melt-quenched amorphous InGaZnO4 (quench rate 3 K/ps), O atom (neighbours Ga at 1.85 Å (which has 4 O), In at 2.02 Å (5 O), In at 2.13 Å (5 O)), quenched, defect-free, sample ID 8, 1 eV broadening applied, energy calibrant: measured ZnO peak by r²SCAN with a full core hole (remark: such values missed their lab check; a learned potential made the glass) → onset of the O K-edge absorption (where the cross-section reaches 0.25 Mb) 531.83 eV, centroid of the O K-edge absorption (over 528 to 548 eV) 538.62 eV, peak energy of the O K-edge absorption (1st of 2 peaks) 533.6 eV, peak energy of the O K-edge absorption (2nd of 2 peaks) 538.4 eV